Computed values

At the r²SCAN level, ZnPtF₆ [No. 148] shows a pressure coefficient of the highest-frequency mode of 2.8 cm-1/GPa, a Grüneisen parameter γi of the highest-wavenumber mode of 0.18, a minimum of −∂ln ωi/∂ln V over modes with ωi ≥ 50 cm-1 of -0.04 and a bulk modulus of elasticity of 39 GPa.
According to r²SCAN, NaPr(SeO₄)₂ [No. 2] (at 300 kelvin) has a lattice thermal conductivity (κl) along [100] of 1.4 W/(m K), a κph ∥ b of 1.2 W/(m K) and a lattice thermal conductivity along the c axis of 1.1 W/(m K).
At the r2SCAN+SOC level, holes in scheelite-type SrMoO4 [I41/a] shows a thermopower S with 1e+18 carriers/cm³ at 300 K of 735 μV/K, a thermopower S with 1e+19 carriers/cm³ at 300 K of 536 μV/K, a thermopower S with 1e+20 carriers/cm³ at 300 K of 341 μV/K and a thermopower S with 1e+21 carriers/cm³ at 300 K of 162 μV/K.
According to HSE06+SOC, holes in spinel Y2MgS4 [Fd-3m] has a thermopower S with 1e+18 carriers/cm³ at 300 K of 581 μV/K, a thermopower S with 1e+19 carriers/cm³ at 300 K of 384 μV/K, a thermopower S with 1e+20 carriers/cm³ at 300 K of 200 μV/K and a thermopower S with 1e+21 carriers/cm³ at 300 K of 80 μV/K.